Computed values

crystal; symmetry; case; method; result
tetragonal Hf1 P2 Zr3; #107; -; DFT (r2SCAN); density of states within about 0.2 eV of the Fermi level 0.531 states/eV per atom
Au2AgCu; P4/mmm; -; WC; "density of states within about 0.2 eV of the Fermi level 0.287 states/eV per atom; mean Fermi velocity 10.67 10⁵ m/s"
cubic In1 O1 Sr3; #221; cell parameters taken from Ba3InO; hybrid DFT (HSE06); density of states within about 0.2 eV of the Fermi level 0.641 states/eV per atom
luzonite Cu3AsS4; -; uniaxial strain ε = +2% along [100]; BEEF-vdW; density of states within about 0.2 eV of the Fermi level 0.117 states/eV per atom
tetragonal Pt2 Sc1 Zn1; #139; uniaxial strain ε = -1.5% along [100]; DFT (r2SCAN); "density of states within about 0.2 eV of the Fermi level 0.277 states/eV per atom; mean Fermi velocity 7.801 10⁵ m/s; energy relative to the unstrained cell 1.553 meV/atom; uniaxial stress, positive in tension -1.975 GPa"
trigonal Hf1 Se2 Sn1 Te2; #164; uniaxial [0001] strain of -3.6%, laterally clamped; DFT (LDA); density of states within about 0.2 eV of the Fermi level 0.192 states/eV per atom
hexagonal C2 Hf3 N2 Nb1; #187; cell parameters taken from Hf3ZrC2N2; hybrid DFT (HSE06); density of states within about 0.2 eV of the Fermi level 0.192 states/eV per atom
orthorhombic N2 Ta1 W1; #36; -; AM05; density of states within about 0.2 eV of the Fermi level 0.405 states/eV per atom